Computed values

r2SCAN meta-GGA predicts that Sn2Co2NbTa [Pm, No. 6] has a theoretical electronic band gap of 1.2 eV. r2SCAN meta-GGA predicts that TaCu2Ge [P4/mmm, No. 123] has a C_abs/V of a small sphere in water (400–700 nm) of 11 μm²/μm³ and a C_abs/V of a small sphere in water (700–1350 nm) of 6.4 μm²/μm³. r2SCAN+rVV10 shifted to the HSE06 gap gives LiCs2HSe [Amm2, No. 38] a n_∞ of 1.87, an ε_inf of 3.48, an index of refraction at 589 nm of 1.94, a zero-frequency electronic birefringence Δn(0) of 0.036, a double refraction for 589 nm light of 0.045 and an Abbe no. of 15. r2SCAN+rVV10 shifted to the HSE06 gap predicts that C16H15NO2 [P-1, No. 2] has a n at 589 nm along the indicatrix axis 25° from the crystallographic c axis of 1.63, a refractive index n for 589 nm light polarised nearly perpendicular to (010) of 1.86 and an index of refraction at 589 nm along a principal axis tilted 15° from a of 1.94. r2SCAN meta-GGA gives SmMoO4F [P21/c] a G-modulus of 35.6 GPa, a Young's modulus of 93.6 GPa, a Poisson's ratio σ of 0.32, a theoretical density of 5.30 g cm⁻³, a bulk modulus of elasticity of 84.9 GPa and a universal anisotropy factor A_U of 0.25. r2SCAN meta-GGA predicts that Fe4Nb4Si7 [I4/mmm, No. 139] has a magnetization M of 0.0 μB per atom. r2SCAN meta-GGA gives Al2CuAsSe2 [I-4m2, No. 119] an energy separation ΔE to the next valence band of 0.00 eV. r2SCAN meta-GGA predicts that Fe2CaSiP [I4mm, No. 107] (remark: metallic, and in good metals electrons carry most of the heat) has a B/G ratio of 1.51, a compressional wave velocity of 6.74 km s⁻¹, a transverse elastic wave velocity v_t of 4.00 km s⁻¹, an average speed of sound of 4.43 km s⁻¹, a θ_D of 530 K and a minimum lattice thermal conductivity of 1.3 W/m-K. r2SCAN meta-GGA gives Pt2Ni3Fe3 [Pmmm, No. 47] a G-modulus of 93.7 GPa, a Young's modulus of 245 GPa, a Poisson's ratio σ of 0.30, a theoretical density of 12.2 g cm⁻³, a bulk modulus of elasticity of 208 GPa and a universal anisotropy factor A_U of 0.59. r2SCAN meta-GGA gives CuRh2Sr2 [Immm, No. 71] a shortest Rh–Cu bond length of 2.60 angstrom, a shortest Rh–Rh distance of 2.60 angstrom and a shortest Sr–Rh bond length of 3.16 angstrom. r2SCAN meta-GGA predicts that Au4Sr2Ge3Si [P-4m2, No. 115] has an interband contribution to ε_2 at 0.5 eV of 53, an interband contribution to ε_2 at 0.75 eV of 39, an interband contribution to ε_2 at 1 eV of 26, an interband contribution to ε_2 at 1.25 eV of 20, an interband contribution to ε_2 at 1.5 eV of 17 and an interband contribution to ε_2 at 2 eV of 12. r2SCAN meta-GGA predicts that Sr2CuO2I [R-3m] has a distance to the convex hull of 14 meV per atom, a cohesive energy (E_coh) of 4.55 eV/atom, a theoretical density of 4.60 g cm⁻³ and a heat of formation with spin-orbit effects included of -2.142 eV/atom. r2SCAN + spin-orbit coupling gives K2PtTe3O12 [R-3m] a valence-band spin splitting of 0.00 meV, a spin-splitting parameter α of the valence band of 0.00 eV Å, a conduction-band spin splitting of 0.00 meV and a conduction-band spin-splitting coefficient α of 0.00 eV Å. r2SCAN meta-GGA predicts that Pd15Sn4Bi [P4/mmm] has an absorptive part ε_2 of the interband dielectric function averaged from 800 to 2500 nm of 47. r2SCAN meta-GGA predicts that Li3Sc3TiSe8 [R-3m] has an average electron effective mass of 1.20 m₀. r2SCAN meta-GGA predicts that FeSrOS [P21/m, No. 11] has a per-atom electron population of the occupied Fe(3d) states of 6.3, an occupied Fe 3d band center relative to the valence band maximum of -3.19 eV, a per-atom electron population of the occupied O(2p) states of 5.2, an occupied O 2p band center relative to the valence band maximum of -4.83 eV, a per-atom electron population of the occupied S(3p) states of 5.3 and an occupied S 3p band center relative to the valence band maximum of -3.28 eV. r2SCAN+rVV10 gives YbCsSe2 [P63/mmc, No. 194] a band center ε_4p − E_F of occupied Se states of -1.55 eV. r2SCAN meta-GGA predicts that Al3Ho2Si2 [C2/m, No. 12] has an elastic tensor component C11 of 201 GPa, an elastic tensor component C12 of 54.2 GPa, an elastic tensor component C13 of 31.6 GPa, an elastic tensor component C22 of 177 GPa, an elastic tensor component C23 of 67.0 GPa and an elastic tensor component C33 of 176 GPa. r2SCAN meta-GGA gives TaAlCa2O6 [I4/m, No. 87] a distance to the convex hull of 15 meV per atom, a cohesive energy (E_coh) of 6.63 eV/atom, a theoretical density of 5.75 g cm⁻³ and a heat of formation with spin-orbit effects included of -3.349 eV/atom. r2SCAN+U gives NiGeIrO6 [P-31c, No. 163] a distance to the convex hull of 89 meV per atom, a theoretical density of 7.52 g cm⁻³ and a heat of formation with spin-orbit effects included of -1.235 eV/atom. r2SCAN meta-GGA gives La4CuIn12 [Im-3m] a lanthanum 5d density of states at the Fermi energy per eV per lanthanum atom of 0.53, a lanthanum 4f density of states at the Fermi energy per eV per lanthanum atom of 0.14, a copper 3d density of states at the Fermi energy per eV per copper atom of 0.12, an indium 5s density of states at the Fermi energy per eV per indium atom of 0.089 and an indium 5p density of states at the Fermi energy per eV per indium atom of 0.25. r2SCAN meta-GGA gives Zn4Au3MgCa2 [P-4m2, No. 115] an atomic volume of 20 A^3/atom. HSE06 hybrid DFT predicts that V(C4O4)F·2H2O [P21/c, No. 14] has a maximum magnitude of the atomic-sphere moment μ(V) of 1.51 μB. r2SCAN meta-GGA predicts that ZnIr2Mg [C2/m, No. 12] has a ρλ along the worst axis of 18.3 ×10⁻¹⁶ Ω m². r2SCAN+U predicts that TaCeSr2O6 [P21/c, No. 14] has a saturation magnetic polarisation J_s of 0.078 T. r2SCAN meta-GGA predicts that RhTi5 [Cmmm, No. 65] has an average Ti Bader charge of 0.43 e and an average Rh Bader charge of -2.17 e. r2SCAN meta-GGA predicts that RaAl4 [I4/mmm] has a radium 6d density of states at the Fermi energy per eV per radium atom of 0.19 and an aluminum 3p density of states at the Fermi energy per eV per aluminum atom of 0.18. r2SCAN meta-GGA gives Ru3TaSc2 [P4/mmm, No. 123] a real part of the dielectric constant at a wavelength of 633 nm of 6.0 and an imaginary part of the relative permittivity at 633 nm of 26. r2SCAN meta-GGA gives BaTiIr [P4/nmm] an EFG V_zz (Ba) of 1.63 ×10²¹ V/m², an asymmetry parameter of the electric field gradient at Ba of 0.00, an absolute value of eQV_zz/h at the barium nucleus of 9.32 MHz, a highest NQR transition frequency for Ba of 4.66 MHz, an EFG V_zz (Ti) of 2.48 ×10²¹ V/m² and an asymmetry parameter of the electric field gradient at Ti of 0.00. r2SCAN meta-GGA gives Cu2Pd10La [Fmmm, No. 69] a ρλ along the worst axis of 19.1 ×10⁻¹⁶ Ω m². r2SCAN shifted to the HSE06 gap gives Zn2LuNaF8 [I422, No. 97] a direct-transition absorption onset at α = 1 × 10⁴ cm⁻¹ of 7.82 eV, a theoretical onset–gap separation (E_onset − E_gap) of 0.86 eV, a direct-transition absorption onset at α = 10 × 10⁴ cm⁻¹ of 8.81 eV, a linear absorption coefficient (direct transitions, 589 nm) of 0.00 per μm and a theoretical maximum power conversion efficiency of a 0.5 μm thick solar cell from direct absorption of 0.0 %. r2SCAN meta-GGA gives Sc4SiSeS2 [P2/m, No. 10] a spectral reflectance R(λ) at 450 nm of 32 %, a spectral reflectance R(λ) at 550 nm of 39 %, a spectral reflectance R(λ) at 633 nm of 36 % and a spectral reflectance R(λ) at 650 nm of 35 %.